Simulation summary

Q: What does r2SCAN+rVV10 give for LiAgAl2Te4 (Pc)?
A: The rigidity modulus is 15 GPa and the Young's modulus is 41 GPa.

Task: estimate the r2SCAN meta-GGA result for half-Heusler NiZrSi.
Answer: rigidity modulus 91 GPa and Young's modulus 228 GPa